We ran r²SCAN on Al3B2P5O20 (#5) and found that its density is 2.47 g/cm³, its energy above competing phases is 13 meV/atom and its cohesive energy is 5.93 eV/atom. We ran r2SCAN+rVV10 on GeWO3 (#12) and found that its density is 7.50 g/cm³, its cohesive energy is 5.93 eV/atom and its states at Fermi level is 0.083 per eV per atom. When MoF3 (#190) is calculated with r²SCAN, the density is 4.54 g/cm³, the energy above competing phases is 85 meV/atom and the cohesive energy is 4.58 eV/atom. Experimentally, MoF3 (VF3 type, rhombohedral, R-3c) has a density of 4.64 g/cm³ (powder, directly observed density, not X-ray). When LiMnAs (#129) is calculated with r²SCAN, the density is 4.35 g/cm³ and the cohesive energy is 3.27 eV/atom. Experimentally, it has a density of 4.02 g/cm³ (LiMnP type, measured density).